Calculated properties

| formula | symmetry | method | remark | cell volume per atom [Å³ per atom] |
|---|---|---|---|---|
| hexagonal MnCo$_{3}$ | P$\bar{6}$m2, hexagonal | r2SCAN | doubtful | 11.6 |